Simulation summary

orthorhombic SnLiBr3 [No. 36] by r2SCAN+rVV10 => calculated minimum vertical band gap in the presence of SOC 2.99 eV
triclinic SnFe2BiO6 [No. 1] by r2SCAN+U => heat of formation -1.60 eV per atom
monoclinic PtRh2Co2 [No. 12] by r2SCAN => calculated energy gap 0.00 eV
monoclinic ordered NaMg0.5Zn0.5F3 [No. 14] by HSE06 => calculated energy gap 7.95 eV
orthorhombic WCr2CuO8 [No. 65] by r2SCAN+U => average volume of copper atoms by Bader partitioning 8.4 Å3, average volume of chromium atoms by Bader partitioning 7.0 Å3, average volume of tungsten atoms by Bader partitioning 8.4 Å3, average volume of oxygen atoms by Bader partitioning 11.5 Å3
monoclinic Y4As2PS [No. 10] by r2SCAN => elastic constant C44 74.2 GPa, elastic constant C55 74.8 GPa, elastic constant C66 61.6 GPa, elastic constant C15 -20.3 GPa, elastic constant C25 18.8 GPa, elastic constant C35 -0.2 GPa
monoclinic Bi2Ga2Au7Mg [No. 12] by r2SCAN => Bi 6s orbital occupancy per atom 1.9, bismuth 6s band centre (filled states only, Fermi level at zero) -10.85 eV, Bi 6p orbital occupancy per atom 3.1, bismuth 6p band centre (filled states only, Fermi level at zero) -3.08 eV
MgNiAs [R-3m] by r2SCAN => volume-normalised absorption cross-section of a small spherical particle in water over 400–700 nm 15 μm²/μm³, volume-normalised absorption cross-section of a small spherical particle in water over 700–1350 nm 12 μm²/μm³